Simulation summary

Q: What does r²SCAN give for tetragonal Ti4CoPd (space group P4/mmm)?
A: The K0 is 147 GPa.

Q: What does r²SCAN give for CaNb2O3(PO4)2 (space group C2/c)?
A: The 44 component of the elastic stiffness tensor in Voigt notation is 40.6 GPa, the 55 component of the elastic stiffness tensor in Voigt notation is 54.9 GPa, the 66 component of the elastic stiffness tensor in Voigt notation is 49.1 GPa, the 15 component of the elastic stiffness tensor in Voigt notation is -10.4 GPa, the 25 component of the elastic stiffness tensor in Voigt notation is -15.1 GPa and the 35 component of the elastic stiffness tensor in Voigt notation is -6.8 GPa.

Q: What does r2SCAN+rVV10 shifted to the HSE06 gap give for orthorhombic Sb(SH)S (space group Pnma)?
A: The n∞ is 2.89, the high-frequency relative permittivity is 8.35, the real part of the complex refractive index at 589 nm is 3.22, the double refraction at long wavelengths is 0.489, the Δn(589 nm) is 0.707 and the direct absorption edge (α = 1 μm⁻¹) is 2.79 eV.

Task: estimate the r²SCAN result for Fe5Cu (space group Cmmm).
Answer: Fe 3d electron count per atom (filled states) 6.8, EF-referenced center of mass of the occupied Fe 3d partial DOS -2.49 eV, Cu 3d electron count per atom (filled states) 9.7 and EF-referenced center of mass of the occupied Cu 3d partial DOS -3.44 eV